## CoAuCu2Sn4 [P3m1], external pressure of 1.5 GPa
PBE results
calculated band gap: 0.00 eV